r²SCAN+rVV10 with HSE06 band edges run on Ni(111) on La2SiO5(−101) (X1 oxyorthosilicate structure) finished: electron barrier = 2.83 eV
r²SCAN+rVV10 with HSE06 band edges run on Fm-3m NiO (100)/Pnnm RuP2 (101) interface finished: valence offset (film less substrate) = -1.31 eV, conduction offset (film less substrate) = 2.28 eV
r²SCAN+rVV10 run on P63mc BeO (11-20)/Fm-3m VN (100) stack (remark: an idealized interface; this method failed its lab check) finished: inverse interface capacitance with relaxed ions = 0.4 m²/F, added equivalent oxide thickness with relaxed ions = 0.1 Å
r²SCAN+rVV10 run on P63/mmc Sm (0001)/P4/mbm Mo3B2 (100) stack finished: work of separation = 3.63 J/m², shortest distance across = 2.65 Å, contact potential = -1.19 eV
r2SCAN run on PdSi/Si (001) stack, with interfacial Ba finished: interface energy = 0.81 J/m²
r²SCAN+rVV10 with HSE06 band edges run on Fm-3m MgO (100)/Ima2 Ba2In2O5 (100) interface finished: valence offset (film less substrate) = -2.48 eV, conduction offset (film less substrate) = 2.04 eV
r²SCAN+rVV10 with dielectric-dependent hybrid r²SCAN band edges run on I-42d CuAlTe2(110) on F-43m CuI(110) (remark: not checked against measurements) finished: valence offset (film less substrate) = 0.60 eV, conduction offset (film less substrate) = -0.11 eV
r²SCAN+rVV10 run on R3c BiFeO3 (11-20)/P21/c Ca3WO6 (010) stack finished: work of separation = 2.29 J/m², shortest distance across = 1.87 Å, interface dipole = 1.00 eV
r²SCAN+rVV10 with dielectric-dependent hybrid r²SCAN band edges run on F-43m CdSe(110) on I-42d CuInTe2(110) finished: valence offset (film less substrate) = -1.33 eV
r²SCAN+rVV10 run on C2/c Ta2O5 (100)/Fm-3m Pd (111) stack (remark: an idealized interface; this method failed its lab check) finished: inverse interface capacitance with relaxed ions = -0.7 m²/F, added equivalent oxide thickness with relaxed ions = -0.2 Å
r²SCAN+rVV10 run on Fm-3m TmN (100)/Pnma MoO3 (100) stack finished: work of separation = 0.96 J/m², shortest distance across = 2.35 Å, interface dipole = -2.71 eV
r²SCAN+rVV10 run on C2/c Cu6Sn5 (100)/Fd-3m ZnAl2S4 (110) stack (remark: this method failed a lab check: work of separation) finished: work of separation = 0.88 J/m²